Calculated properties

According to DFT (r2SCAN), Mo at the Σ7 (321)[-111] symmetric tilt grain boundary in fcc Rh (substituting for Rh, 3.7 solute atoms per nm²) (remark: the solute's site lies off the boundary plane) has a shortest Mo–Rh interatomic distance of 2.59 Å, a molybdenum solute charge by Bader partitioning of 1.05 e and a change in grain boundary normal expansion with respect to the clean boundary of 0.03 Å.